Mo3Al (Pm-3n, no. 223), phosphorus hopping between interstitial positions, P_P2 = 1 bar, hypothetical dilute solution with compound formation suppressed by r²SCAN + harmonic transition-state theory (remark: not checked against measurements) => log₁₀ of the permeability Φ (atoms m⁻¹ s⁻¹) at 100 °C -31.5, log₁₀ of the permeability Φ (atoms m⁻¹ s⁻¹) at 400 °C -9.6, log₁₀ of the permeability Φ (atoms m⁻¹ s⁻¹) at 800 °C 0.6
Ru2Al3 (I4/mmm, no. 139), phosphorus hopping between interstitial positions, along the fastest axis, parallel to the (001) plane, PH3 and H2 partial pressures of 1 bar each, dilute-solution approximation, compound formation neglected by RPBE + harmonic transition-state theory on rescaled r²SCAN geometries and vibrations (remark: not checked against measurements) => log₁₀ of the permeability Φ (atoms m⁻¹ s⁻¹) at 100 °C -26.4, log₁₀ of the permeability Φ (atoms m⁻¹ s⁻¹) at 400 °C -4.6, log₁₀ of the permeability Φ (atoms m⁻¹ s⁻¹) at 800 °C 5.6
Ti5Si3 (P6_3/mcm, no. 193), hydrogen hopping between interstitial positions, over-barrier hopping only, along [001], where transport is fastest, 1 bar H2 atmosphere, treated as an ideal dilute solution without compound formation by r²SCAN + harmonic transition-state theory (remark: not checked against measurements; beyond the dilute limit, so only a formal value) => log₁₀ of the permeability Φ (atoms m⁻¹ s⁻¹) at 100 °C 21.2, log₁₀ of the permeability Φ (atoms m⁻¹ s⁻¹) at 400 °C 20.0, log₁₀ of the permeability Φ (atoms m⁻¹ s⁻¹) at 800 °C 19.4
HfN (Fm-3m, no. 225), argon hopping between interstitial positions, Ar replacing N at rest, the N atom kicked out, gas reference Ar at 1 bar, dilute, no compounds formed by RPBE + harmonic transition-state theory on rescaled r²SCAN geometries and vibrations (remark: not checked against measurements; the small cell strains the interstitial, raising its energy; the small cell strains the saddle, raising its energy; one saddle of the network is mostly a move of host atoms, with an assumed prefactor) => log₁₀ of the permeability Φ (atoms m⁻¹ s⁻¹) at 100 °C -195.7, log₁₀ of the permeability Φ (atoms m⁻¹ s⁻¹) at 400 °C -101.5, log₁₀ of the permeability Φ (atoms m⁻¹ s⁻¹) at 800 °C -57.9
W2C (P-31m, no. 162), fluorine hopping between interstitial positions, direction of highest diffusivity, in the (001) plane, exposed to F2 at 1 bar, treated as a dilute solid solution with no compound precipitation by RPBE + harmonic transition-state theory on rescaled r²SCAN geometries and vibrations (remark: not checked against measurements; reaching this path from the most stable site may cost more) => log₁₀ of the permeability Φ (atoms m⁻¹ s⁻¹) at 100 °C -6.4, log₁₀ of the permeability Φ (atoms m⁻¹ s⁻¹) at 400 °C 4.5, log₁₀ of the permeability Φ (atoms m⁻¹ s⁻¹) at 800 °C 9.6
W (Pm-3n, no. 223), bromine hopping between interstitial positions, P_Br2 = 1 bar, hypothetical dilute solution with compound formation suppressed by RPBE + harmonic transition-state theory on rescaled r²SCAN geometries and vibrations (remark: not checked against measurements; the small cell strains the saddle, raising its energy) => log₁₀ of the permeability Φ (atoms m⁻¹ s⁻¹) at 100 °C -115.6, log₁₀ of the permeability Φ (atoms m⁻¹ s⁻¹) at 400 °C -56.4, log₁₀ of the permeability Φ (atoms m⁻¹ s⁻¹) at 800 °C -28.9
Pd2Si (P-62m, no. 189), chlorine hopping between interstitial positions, fastest direction, weakly anisotropic, Cl kicking out Pd, p_Cl2 = 1 bar, dilute-solution limit without compound formation by r²SCAN + harmonic transition-state theory (remark: not checked against measurements; the whole cell distorts at a saddle, so it may depend much on the cell's size; the small cell strains the saddle, raising its energy; the barrier within one plane is at rougher settings; one hop wasn't confirmed by a DFT saddle, so a barrier may be higher; a lower path may have been missed) => log₁₀ of the permeability Φ (atoms m⁻¹ s⁻¹) at 100 °C -40.3, log₁₀ of the permeability Φ (atoms m⁻¹ s⁻¹) at 400 °C -14.5, log₁₀ of the permeability Φ (atoms m⁻¹ s⁻¹) at 800 °C -2.2
Pd (Fm-3m), P migration by the interstitial mechanism, under 1 bar of P2, as if the solution stayed dilute and no compound formed by r²SCAN + harmonic transition-state theory (remark: not checked against measurements; run without spin, though r2SCAN would give the crystal moments; beyond the dilute limit, so only a formal value) => log₁₀ of the permeability Φ (atoms m⁻¹ s⁻¹) at 100 °C 29.3, log₁₀ of the permeability Φ (atoms m⁻¹ s⁻¹) at 400 °C 24.3, log₁₀ of the permeability Φ (atoms m⁻¹ s⁻¹) at 800 °C 22.1
WSi2 (I4/mmm, no. 139), phosphorus hopping between interstitial positions, P kicks out Si and occupies its site en route, parallel to [001], the direction of fastest transport, in 1 bar PH3 + 1 bar H2, dilute-solution approximation, ignoring compound precipitation by r²SCAN+rVV10 + harmonic transition-state theory on rescaled r²SCAN geometries and vibrations (remark: not checked against measurements; reaching this path from the most stable site may cost more) => log₁₀ of the permeability Φ (atoms m⁻¹ s⁻¹) at 100 °C -80.0, log₁₀ of the permeability Φ (atoms m⁻¹ s⁻¹) at 400 °C -33.8, log₁₀ of the permeability Φ (atoms m⁻¹ s⁻¹) at 800 °C -12.2
Os (P6_3/mmc, no. 194), fluorine hopping between interstitial positions, along [001], the fastest diffusion direction, p(HF) = p(H2) = 1 bar, assuming a dilute solution and no compound formation by PBEsol + harmonic transition-state theory on rescaled r²SCAN geometries and vibrations (remark: not checked against measurements; reaching this path from the most stable site may cost more) => log₁₀ of the permeability Φ (atoms m⁻¹ s⁻¹) at 100 °C -104.4, log₁₀ of the permeability Φ (atoms m⁻¹ s⁻¹) at 400 °C -49.9, log₁₀ of the permeability Φ (atoms m⁻¹ s⁻¹) at 800 °C -24.6
MoSi2 (I4/mmm, no. 139), chlorine hopping between interstitial positions, Cl displacing Si from its site, fast in-plane direction in (001), HCl and H2 each at 1 bar, dilute, no compound formed by r²SCAN + harmonic transition-state theory (remark: not checked against measurements; one saddle of the network is mostly a move of host atoms, with an assumed prefactor) => log₁₀ of the permeability Φ (atoms m⁻¹ s⁻¹) at 100 °C -124.3, log₁₀ of the permeability Φ (atoms m⁻¹ s⁻¹) at 400 °C -61.1, log₁₀ of the permeability Φ (atoms m⁻¹ s⁻¹) at 800 °C -31.7
TiC (Fm-3m, no. 225), sulfur hopping between interstitial positions, S_C at rest (C ejected), p(S2) = 1 bar, infinite dilution, compound formation suppressed by r²SCAN+rVV10 + harmonic transition-state theory on rescaled r²SCAN geometries and vibrations (remark: not checked against measurements; the lowest interstitial has a host atom off its site, which may take a high barrier to reach; in the undisturbed crystal it would dissolve less, bind to vacancies much more strongly and perhaps move faster; a lower path may have been missed; reaching this path from the most stable site may cost more) => log₁₀ of the permeability Φ (atoms m⁻¹ s⁻¹) at 100 °C -91.0, log₁₀ of the permeability Φ (atoms m⁻¹ s⁻¹) at 400 °C -42.6, log₁₀ of the permeability Φ (atoms m⁻¹ s⁻¹) at 800 °C -20.2
TaSi2 (P6_222, no. 180), oxygen hopping between interstitial positions, direction of highest diffusivity, in the (001) plane, exposed to O2 at 1 bar, treated as a dilute solid solution with no compound precipitation by RPBE + harmonic transition-state theory on rescaled r²SCAN geometries and vibrations (remark: not checked against measurements; reaching this path from the most stable site may cost more) => log₁₀ of the permeability Φ (atoms m⁻¹ s⁻¹) at 100 °C 5.9, log₁₀ of the permeability Φ (atoms m⁻¹ s⁻¹) at 400 °C 11.2, log₁₀ of the permeability Φ (atoms m⁻¹ s⁻¹) at 800 °C 13.7